formula	space group	system	experiment	method	remark	result
ZnHg2Cd2Te5(100) surface	I-4m2	9.1 Å film	-	HSEsol	-	calculated band gap 1.6 eV
Y8FeSb3Te3Se	R-3m	-	-	PBEsol+DMFT	-	largest lasting moment of a d shell in the paramagnet 0.378 μB; largest instantaneous moment of a d shell 1.792 μB; mass enhancement of the quasiparticles 1.079
C54 TiSi2	Fddd	Er substituting for Ti, 1 in 12	-	PBEsol	-	lattice constant a 4.798 Å; lattice constant b 8.236 Å; lattice constant c 8.578 Å; mean distance from the doped site to its 10 nearest neighbours 2.751 Å; change in volume per atom 2.457 %
manganese disulfide	Pm	-	MnS2 (pyrite, Pa-3): ordered moment 5 μB (for Mn)	r2SCAN+rVV10	doubtful	density of states within about 0.4 eV of the Fermi level 0.181 states/eV per atom; largest spin moment on one atom 2.982 μB
nickel(0001) surface	R-3m	12.0 Å film	bulk Ni (phase not stated): band gap 0 eV (a metal, no gap)	HISS	-	calculated band gap 0.0 eV
In4AlPAs4	Cm	neutral Ar interstitial, 30-atom cell	-	r²SCAN	-	calculated widest gap near the Fermi level 0.628 eV; calculated gap between filled and empty levels 0.628 eV
In5As2Sb3(100) surface	C2/m	11.9 Å film	-	HSE12s	-	work function 4.4 eV
Cr2CoGe	F-43m	-	-	r²SCAN	doubtful	density of states within about 0.4 eV of the Fermi level 0.549 states/eV per atom; spin polarisation near the Fermi level 89.95 %; largest spin moment on one atom 2.614 μB